Calculated properties

| Compound | Space group | Case | Theory | Result |
|---|---|---|---|---|
| HfTa7C8 | P2/m, No. 10 | neutral hafnium-on-tantalum antisite defect (site 5 of 5), supercell size: 32 atoms, reference: pure elements | r2SCAN | formation energy E_f -0.94 eV |
| LiOsF6(10-10) | R-3, No. 148 | 4.6 Å thick film | SevenNet-0 (machine-learned potential) | specific surface energy 0.15 J m⁻² |